Crystal, System, Functional, Remark, ⁶⁷Zn quadrupolar coupling constant C_Q [MHz], Quadrupole asymmetry parameter η
amorphous InGaZnO4 of low density (4.75 g/cm³), "Zn atom (neighbours O at 1.89, 1.93 and 2.01 Å; H at 1.72 Å; nearest metal Ga at 2.90 Å; 1.72 Å from the defect) at interstitial H (charge -1; as H on metal; nearest metals Zn at 1.7 Å, In at 2.2 Å, In at 2.2 Å, Ga at 2.9 Å and In at 3.3 Å)", DFT (r2SCAN), such values missed their lab check; a learned potential made the glass; usually not the lowest form at this charge; includes a lasting rearrangement of the glass, -18.2, 0.49